| crystal | system | method | remark | result |
|---|---|---|---|---|
| bare TiN(100) | reaction 2 SiC4H11O3* → SiC4H12O3* + C4H9 + SiHO3* at a full inhibitor layer of butyltrihydroxysilane (bound by Si(nBu)(OH)3 → SiC4H11O3* + ½ H2; 5.6 per nm²), 1.78 nm² cell | RPBE//r2SCAN+rVV10 | r2SCAN+rVV10 missed its lab check on layers' densities and losses; other bonds change too | activation barrier 3.09 eV |
| clean TiSi<sub>2</sub>(001) with the C54 structure | reaction C3H9Si* → CH3* + C2H6Si* at a full inhibitor layer of (dimethylamino)trimethylsilane (bound by SiMe3(NMe2) → SiC3H9* + C2H6N*; 1.3 per nm²), 1.57 nm² supercell | optB88-vdW//r2SCAN+rVV10 | r2SCAN+rVV10 missed its lab check on layers' densities and losses; the slab has a lower form | activation barrier 1.07 eV |
| W native oxide, modeled as a-WO<sub>3</sub> with 4.1 OH/nm² | reaction Ru(EtCp)(dmpd) → C14H19Ru* + H* (by C-H scission; Ru(EtCp)(dmpd) = (2,4-dimethylpentadienyl)(ethylcyclopentadienyl)ruthenium), 1.46 nm² supercell | HSE06-D3(BJ)//r2SCAN+rVV10 | r2SCAN+rVV10 missed its lab check on barriers; from a constrained structure, not a true saddle; one patch of a glass that a learned potential made | activation barrier (from the adsorbed state) 2.53 eV |
| amorphous HfO2 with 6.7 OH per nm² | reaction C4H11O3Si* + H* → C4H10 + H2O3Si* at a full inhibitor layer of butyltrihydroxysilane (bound by Si(nBu)(OH)3 + OH* → SiC4H11O3* + H2O; 4.2 per nm²), 1.19 nm² cell | ωB97M-V//r2SCAN+rVV10 | r2SCAN+rVV10 missed its lab check on layers' densities and losses; a higher saddle may lie on the way; one patch of a glass that a learned potential made; other bonds change too | activation barrier 3.29 eV |
| disordered RuO2 layer on Ru(0001), with 3.8 OH per nm² (a model of ruthenium's native oxide), carrying the product of WF6 → WF5* + F* (with further changes of bonds) | reaction WF5* + H2 → WHF4* + HF, 1.57 nm² supercell | optB88-vdW//r2SCAN+rVV10 | not checked against measurements; its electronic state is in doubt; one patch of a glass that a learned potential made; the precursor's own reaction is doubtful | activation barrier (from the adsorbed state) 1.55 eV; transition-state energy (relative to the separated reactants) 1.45 eV; reaction energy (from the separated reactants to the adsorbed products) 1.17 eV; reaction energy (from the separated reactants to the separated products) 1.48 eV; desorption energy of the gaseous product 0.31 eV |
| amorphous SiO2 with 4.1 OH per nm² | reaction O-H* + Cu(hfac)2 → O-Cu(hfac)* + Hhfac (Cu(hfac)2 = bis(hexafluoroacetylacetonato)copper) at a full inhibitor layer of (dimethylamino)trimethylsilane (bound by SiMe3(NMe2) + H* → SiC3H9* + C2H7N; 2.8 per nm²), 1.45 nm² cell | rev-vdW-DF2//r2SCAN+rVV10 | not checked against measurements; crowded by its periodic images; one patch of a glass that a learned potential made; the slab has a lower form | activation barrier (from the adsorbed state) 2.32 eV |
| Ge(100)-(2×1), with one H on each dimer atom | reaction Ge-H* + MoO2Cl2 → Ge-MoO2Cl* + HCl, 1.28 nm² cell | optB88-vdW//r2SCAN+rVV10 | r2SCAN+rVV10 missed its lab check on barriers | activation barrier (from the adsorbed state) 1.11 eV; transition-state energy (relative to the separated reactants) 0.58 eV |
| W(110), with half a layer of O in threefold hollows (2×1) | reaction RuCp2 → C10H9Ru* + H* (by C-H scission, on the surface's metal atoms; RuCp2 = bis(cyclopentadienyl)ruthenium), 1.13 nm² cell | optB88-vdW//r2SCAN+rVV10 | r2SCAN+rVV10 missed its lab check on barriers | activation barrier (from the adsorbed state) 0.75 eV; transition-state energy (relative to the separated reactants) -0.01 eV |
| amorphous Al2O3 with 7.2 F per nm² | reaction F* + MoCl5 → Cl* + MoFCl4, 1.11 nm² cell | rev-vdW-DF2//r2SCAN+rVV10 | r2SCAN+rVV10 missed its lab check on barriers; includes a rearrangement of the surface; one patch of a glass that a learned potential made; other bonds change too; the adsorbed molecule has a nearly broken bond; the slab has a lower form | activation barrier (from the adsorbed state) 0.35 eV |
| bare Ru(0001) surface | reaction Co(CO)3(NO) → Co(CO)2(NO)* + CO*, 1.01 nm² supercell | optB88-vdW//r2SCAN+rVV10 | r2SCAN+rVV10 missed its lab check on barriers; the saddle may be that of another motion | activation barrier (from the adsorbed state) 0.08 eV; transition-state energy (relative to the separated reactants) -3.27 eV |
| amorphous MoO3 with 4.1 OH per nm² (a model of molybdenum's native oxide), carrying the product of O-H* + Ru(tmm)(CO)3 → O-Ru(CO)3(tmm·H)* | reaction Ru(CO)3(tmm·H)* + H2 → RuH(CO)3* + tmm·H2, 1.46 nm² supercell | optB88-vdW//r2SCAN+rVV10 | not checked against measurements; one patch of a glass that a learned potential made | activation barrier (from the adsorbed state) 1.41 eV; transition-state energy (relative to the separated reactants) 1.20 eV; reaction energy (from the separated reactants to the adsorbed products) -0.37 eV; reaction energy (from the separated reactants to the separated products) 0.48 eV; desorption energy of the gaseous product 0.85 eV |
| GaN(0001) with 75% of the surface Ga atoms bearing OH and 25% bearing H<sub>2</sub>O | reaction O-H* + HfCl4 → O-HfCl3* + HCl, 1.05 nm² supercell | optB88-vdW//r2SCAN+rVV10 | r2SCAN+rVV10 missed its lab check on barriers; a lower path may exist; includes a surface proton's move; other bonds change too; the polar slab has an unscreened field; the slab has a lower form | activation barrier (from the adsorbed state) 0.33 eV |
| β-Si3N4(0001) with 6.0 Si-H and 6.0 NH per nm² | reaction N-H* + HfCp(NMe2)3 → N-Hf(C5H5)(NMe2)2* + HNMe2 (HfCp(NMe2)3 = (cyclopentadienyl)tris(dimethylamido)hafnium), 1.50 nm² cell | HSE06-D3(BJ)//r2SCAN+rVV10 | r2SCAN+rVV10 missed its lab check on barriers | activation barrier (from the adsorbed state) 1.46 eV; transition-state energy (relative to the separated reactants) 0.55 eV |
| Co native oxide surface model: wurtzite CoO(0001), 5.7 OH/nm², all bridging | reaction RuCpEt(CO)2 → Ru(C5H5)Et(CO)* + CO (RuCpEt(CO)2 = dicarbonyl(cyclopentadienyl)(ethyl)ruthenium), 1.40 nm² supercell | HSE06-D3(BJ)//r2SCAN+rVV10 | r2SCAN+rVV10 missed its lab check on barriers; a higher saddle may lie on the way | activation barrier (from the adsorbed state) 2.17 eV; transition-state energy (relative to the separated reactants) 1.34 eV |
| Si(100)-(2×1) surface with one NH<sub>2</sub> and one H per dimer and all NH<sub>2</sub> groups aligned on one side of the row | reaction N-H* + MoOCl4 → N-MoOCl3* + HCl, 1.18 nm² supercell | r2SCAN+rVV10 | this method missed its lab check on barriers; an electron probably moves on adsorption; the path was followed in a higher electronic state | activation barrier (from the adsorbed state) 0.76 eV |
| bare Cu(111) surface | reaction Cu(dmap)2 → Cu(dmap)* + dmap* (Cu(dmap)2 = bis(1-dimethylamino-2-propoxo)copper), 1.48 nm² supercell | optB88-vdW//r2SCAN+rVV10 | r2SCAN+rVV10 missed its lab check on barriers; a higher saddle may lie on the way; a lower, reacted state exists | activation barrier (from the adsorbed state) 0.54 eV |